First-principles data

crystal, space group, system, method, result, observed
CeCoGe3, I4mm, -, r²SCAN, calculated band-gap energy 0.00 eV, "band gap 0 eV (BaNiSn3 type, a metal, no gap)"
TiIr2In, P4/mmm, "(110) surface, 8.4 Å film", r2SCAN+rVV10, specific surface energy 2.26 J/m2, -